First-principles data

Crystal; Symmetry; Case; Functional; Remark; E_form [eV atom⁻¹]
NbNi2; Fd-3m; -; PBEsol; -; -0.21
marcasite-type RuN2; -; -; MS-B86bl; -; 0.54
rhombohedral ordered In2Se0.5S0.5; R3m, rhombohedral; m/n superlattice, m = 1, n = 1; PET-MAD-S 1.6 (machine-learned potential); -; -0.38
TiAlB4; P6/mmm; 2 + 2 superlattice; RPA@r2SCAN; -; -0.52
orthorhombic GeScBiS2Te2; Imm2, orthorhombic; m/n superlattice, m = 3, n = 3; PBEsol; -; -0.57
trigonal Au2In3; P-3m1, trigonal; -; PET-MAD-S 1.6 (machine-learned potential); -; -0.22
monoclinic ordered GaP0.5Sb0.25As0.25; Cm, monoclinic; m/n superlattice, m = 1, n = 1; AM05; -; -0.26
orthorhombic CaPbCu4O6; Pmm2, orthorhombic; m/n superlattice, m = 1, n = 1; LDA; doubtful: it includes the strain energy of another functional's geometry; -1.18
orthorhombic HfVNi2Ge2; Pmm2, orthorhombic; m/n superlattice, m = 1, n = 1; PBEsol; -; -0.47
ZrMnGaC; P-6m2; -; PBEsol; -; -0.40
monoclinic Zr2Fe7; C2/m, monoclinic; -; mBEEF; doubtful: it includes the strain energy of another functional's geometry; -0.15
tetragonal MoAu3; I4/mmm, tetragonal; -; r2SCAN-L; doubtful: it includes the strain energy of another functional's geometry; 0.38